compound, space group, method, result
BiGaTe (bismuth gallium telluride), Pm, r²SCAN and r²SCAN+rVV10, highest polar longitudinal frequency 234 cm-1
VNiP (vanadium nickel phosphide), Pnma, r2SCAN meta-GGA, "rms displacement at 298 K (V, a) 0.064 Å; rms displacement at 298 K (V, b) 0.068 Å; rms displacement at 298 K (V, c) 0.063 Å; rms displacement at 298 K (Ni, a) 0.065 Å; rms displacement at 298 K (Ni, b) 0.064 Å; rms displacement at 298 K (Ni, c) 0.065 Å"